Calculated properties

bare W(100), one impact of a neutral 25 eV He atom, incident along the normal, on a line that passes 0.19 Å from W 1.5 Å below the top and 0.21 Å from W 4.7 Å below the top, slab at 0 K, depths below the host's highest atom, negative above it
functional: r2SCAN molecular dynamics
remark: one trajectory, not a mean
ΔE_pot(t = 0.4 fs): 0.11 eV
ΔE_pot(t = 2.3 fs): 0.36 eV
ΔE_pot(t = 4.1 fs): 0.98 eV
ΔE_pot(t = 6.1 fs): 2.24 eV
ΔE_pot(t = 8.1 fs): 4.10 eV
ΔE_pot(t = 10.3 fs): 15.23 eV

pristine Si(100) in the p(2×2) buckled-dimer reconstruction after an uptake of 1.7 Cl atoms nm⁻², recoil ejection of SiCl from the surface, individual trajectory after a 9.227 eV surface-normal kick toward the vacuum on SiCl as a whole, linked to the slab by 3 Si–Si bonds, its Si located 1.93 Å below the uppermost atom, 1.18 nm² cell at 0 K
functional: r2SCAN molecular dynamics
ΔE_pot(t = 122.9 fs): 6.88 eV
ΔE_pot(t = 157.04 fs): 7.11 eV

initially bare TiN(100), then modified (N replaced by O: 5.6 per nm²), recoil ejection of O from the surface, 9.549 eV O recoil perpendicular to and away from the surface, site 0.16 Å below the outermost atom, 5 O–Ti surface bonds, cell area 0.71 nm², 0 K, one run
functional: r2SCAN molecular dynamics
ΔE_pot(t = 49.33 fs): 7.81 eV
ΔE_pot(t = 59.49 fs): 7.91 eV

bare Pt(111), one impact of a neutral 6.8 eV Xe atom, incident at 30° from the normal, on a line that passes 1.27 Å from Pt at the top and 1.59 Å from Pt at the top, slab at 0 K, depths below the host's highest atom, negative above it
functional: r2SCAN molecular dynamics
remark: one trajectory, not a mean
ΔE_pot(t = 1.3 fs): -0.06 eV
ΔE_pot(t = 24 fs): -0.11 eV
ΔE_pot(t = 44.4 fs): -0.08 eV
ΔE_pot(t = 65 fs): 0.28 eV
ΔE_pot(t = 86.9 fs): 1.90 eV
ΔE_pot(t = 103.1 fs): 3.49 eV

α-cristobalite SiO2(101) with 4.9 single silanols per nm², then modified (added HCl: 0.6 per nm²), recoil ejection of Cl from the surface, 1.63 nm² slab at 0 K, Cl launched at 6.793 eV along the outward normal from 1.59 Å below the top atom, 1 bond to substrate Si, single run
functional: r2SCAN molecular dynamics
ΔE_pot(t = 8.79 fs): 1.16 eV
ΔE_pot(t = 19.29 fs): 2.69 eV
ΔE_pot(t = 31.29 fs): 3.73 eV
ΔE_pot(t = 44.79 fs): 4.26 eV
ΔE_pot(t = 61.29 fs): 4.69 eV
ΔE_pot(t = 80.79 fs): 5.30 eV

initially bare Cu(111), then modified (added H: 13.7 per nm²), recoil ejection of Cu from the surface, kick along the outward normal to the Cu atom, which has 9 Cu-Cu and 3 Cu-H bonds to the surface and lies 0.79 Å below the highest atom, 0.66 nm² cell at 0 K, one trajectory after a recoil of 5.653 eV
functional: r2SCAN molecular dynamics
ΔE_pot(t = 13.95 fs): 0.28 eV
ΔE_pot(t = 24.95 fs): 0.78 eV
ΔE_pot(t = 40.35 fs): 1.66 eV
ΔE_pot(t = 55.75 fs): 2.65 eV
ΔE_pot(t = 73.35 fs): 3.68 eV
ΔE_pot(t = 97.55 fs): 4.56 eV

H-passivated Si0.5Ge0.5(100)-2×1 (one H on every dimer atom) after an uptake of 0.8 HF/nm², recoil ejection of SiHF from the surface, individual trajectory after a 7.019 eV surface-normal kick toward the vacuum on SiHF as a whole, linked to the slab by 2 Si–Si bonds, its Si located 1.47 Å below the uppermost atom, 1.22 nm² cell at 0 K
functional: r2SCAN molecular dynamics
ΔE_pot(t = 10.3 fs): 0.86 eV
ΔE_pot(t = 20.8 fs): 2.18 eV
ΔE_pot(t = 34.3 fs): 3.43 eV
ΔE_pot(t = 52.3 fs): 4.67 eV
ΔE_pot(t = 79.3 fs): 5.28 eV
ΔE_pot(t = 115.3 fs): 5.40 eV

graphite(0001), one impact of a neutral 36 eV Ar atom, incident along the normal, on a line that passes 0.70 Å from C at the top and 0.72 Å from C at the top, slab at 0 K, depths below the host's highest atom, negative above it
functional: r2SCAN molecular dynamics
remark: one trajectory, not a mean
ΔE_pot(t = 66.8 fs): 24.85 eV
ΔE_pot(t = 93.7 fs): 18.84 eV
ΔE_pot(t = 113.4 fs): 17.45 eV
ΔE_pot(t = 128.3 fs): 16.89 eV
ΔE_pot(t = 144.3 fs): 10.88 eV
ΔE_pot(t = 185 fs): 14.75 eV